Compound; Symmetry; Case; Functional; ²⁷Al nuclear quadrupole coupling constant (NQCC) [MHz]; Voronoi atomic spin population ρ [electrons]
wurtzite AlN; P63mc; Pt on Al's site, charge +2, spin 1/2, about Cs symmetry, nucleus: Al with 4 N at 1.86 to 1.90 Å, 3.23 Å from the atom with the most spin, mean of 2 alike; PBEsol on HSE06 geometries; 5.47; 0.013